DFT results

crystal & space group & case & method & calculated band gap [eV] \\
\hline
Hf$_{2}$PtSe$_{3}$Te$_{3}$ & Cm & uniaxially strained by -2% along [010] & TM & 0.2 \\